When the second transition state in the aqueous cleavage of the In-O bond of In(OH)2(H2O)-OGa(OH)2(H2O) (a cluster model of an oxide of In, Ga, Zn or Sn, such as IGZO or ITO) by oxalic acid (3 further explicit waters, etchant at 1 mol/L, a path on which the metal first binds the new group; at this point: In-O forms) is calculated with B3LYP-D4/C-PCM, the In–O_LG distance (LG: leaving group) is 2.181 Å, the imaginary frequency magnitude is 68 cm⁻¹, the In-O distance (forming bond) is 3.252 Å and the angle between the forming bond and the leaving-group bond is 82 deg.